{"compound": "interstitial H near the interface of Al2SiO5 on GaN(0001)", "system": "1.8 Å into the GaN from interface 1, the Ga face, (0001), of GaN against Al2SiO5, bonded to 1 N at charge +1, bonded to 1 Ga at charge -1", "method": "TASK", "remark": "one site in one model; a metastable level in HSE06; the H stays a proton, with its electrons on the stack's own atoms; its depth differs with its charge; the same calculation in HSE06 missed its lab check", "(0/-1) charge transition level above the VBM of GaN [eV]": 1.47}
{"compound": "N-vacancy defect near the interface between Al2O3 and GaN(0001)", "system": "depth 4.1 Å in the GaN, Ga-polar (0001) face against Al2O3, interface 1", "method": "TASK", "remark": "one site in one model; the same calculation in HSE06 missed its lab check", "(+1/0) charge transition level above the VBM of GaN [eV]": 2.52, "(0/-1) charge transition level above the VBM of GaN [eV]": 2.56}
{"compound": "N vacancy complexed with F near the interface of coherently strained Al0.25Ga0.75N on GaN(0001)", "system": "1.6 Å into the Al0.25Ga0.75N from interface 2, the N face, (000-1), of GaN against Al0.25Ga0.75N", "method": "HISS", "remark": "one site in one model; a metastable level in HSE06; the same calculation in HSE06 missed its lab check", "(+2/+1) charge transition level above the VBM of GaN [eV]": 3.25, "(+1/0) charge transition level above the VBM of GaN [eV]": 2.77}
{"compound": "oxygen vacancy with an added hydrogen atom near the interface of SiO2 deposited on the polar faces of GaN", "system": "2.5 Å from the Ga-face GaN (0001) interface (interface 1) into the amorphous SiO2", "method": "HSE", "remark": "one site in one model; a metastable level; the passivant doesn't stay bonded at the defect; the defect moves or rebonds away from this site; this method missed its lab check", "(+3/+2) charge transition level above the VBM of GaN [eV]": 2.74}
{"compound": "F on N's site near the interface of Si3N4 on the polar faces of GaN", "system": "6.1 Å into the GaN from interface 1, the Ga face, (0001), of GaN against Si3N4", "method": "HISS", "remark": "one site in one model; a metastable level in HSE06; the same calculation in HSE06 missed its lab check", "(+2/+1) charge transition level above the VBM of GaN [eV]": 3.34, "(+1/0) charge transition level above the VBM of GaN [eV]": 2.77}
{"compound": "N-vacancy defect near the interface between HfO2 and GaN(0001)", "system": "interface 1: Ga-polar GaN(0001) against HfO2, site 1.5 Å into GaN with 4 Ga neighbours", "method": "TASK", "remark": "one site in one model; a metastable level in HSE06; the same calculation in HSE06 missed its lab check", "(0/-1) charge transition level above the VBM of GaN [eV]": 2.18}